the reactant complex of the gas-phase ligand exchange ScBr3 + SiF4 → ScBr2F + SiBrF3, singlet / r2SCAN-D4//ωB97X-D3(BJ) (remark: not checked against measurements) / enthalpy at 298 K relative to the separated reactants: -52.6 kJ/mol
the reactant complex of the gas-phase protolysis Ir(OH)2F4 + H2O → Ir(OH)3F3 + HF, quartet / r2SCAN-D4//ωB97X-D3(BJ) (remark: not checked against measurements; strong spin-orbit coupling is left out) / enthalpy at 298 K relative to the separated reactants: -56.4 kJ/mol
reactant complex of the gas-phase protolysis TaH3Cp2 + HBr → TaH3CpBr + CpH, singlet / r2SCAN-D4//ωB97X-D3(BJ) (remark: not checked against measurements) / enthalpy at 298 K relative to the separated reactants: -36.9 kJ/mol
intermediate in the insertion channel leading to Hf(SiF3)F3 in the gas-phase HfF4 + SiF2 reaction, singlet, with both the old and the new bonds / PBE0-D3(BJ)//ωB97X-D3(BJ) (remark: not checked against measurements) / enthalpy at 298 K relative to the separated reactants: -75.5 kJ/mol
product complex of the gas-phase reaction Hf(MeCp)2(CH3)2 + SiH(NH2)3 → HfH(MeCp)2(CH3) + Si(CH3)(NH2)3, singlet; second reactant: a molecular model of a hydride on nitride; surface modeled: silicon nitride / PBE0-D3(BJ)//ωB97X-D3(BJ) (remark: not checked against measurements) / enthalpy at 298 K relative to the separated reactants: -59.0 kJ/mol
product complex of the gas-phase protolysis Nb(N(CH3)2)5 + CH3CH(CH3)OH → Nb(CH3CH(CH3)O)(N(CH3)2)4 + HN(CH3)2, singlet / PW6B95-D3(BJ)//ωB97X-D3(BJ) (remark: not checked against measurements) / enthalpy at 298 K relative to the separated reactants: -102.2 kJ/mol
complex of BCl(CH3)2 with Al(CH3)2Cl formed when BCl2CH3 and Al(CH3)3 exchange ligands in the gas phase, singlet / ωB97M-V//ωB97X-D3(BJ) (remark: not checked against measurements) / enthalpy at 298 K relative to the separated reactants: -151.7 kJ/mol
product complex of the gas-phase protolysis Sc(acac)3 + HI → Sc(acac)2I + Hacac, singlet; Hacac: acetylacetone (enol), acac: acetylacetonate / ωB97M-V//ωB97X-D3(BJ) (remark: not checked against measurements) / enthalpy at 298 K relative to the separated reactants: -39.1 kJ/mol